Crystal  System  Functional  Remark  EB(Zr 3d5/2) (E_vac = 0, calibrated to one experimental line) [eV]
F-terminated m-ZrO2(-111) (18.0 F nm⁻²)  surface Zr atom (bonded to 3 O and 4 F; 2.3 Å below the surface's top heavy atom; one of 3 alike)  HSE06 ΔSCF on r²SCAN+rVV10 geometries  its lab check passed, but had no case like this; the surface is metastable, as it has a lower form; its calibration, in a metal, may not carry over; less sure for a transition metal in a compound  190.06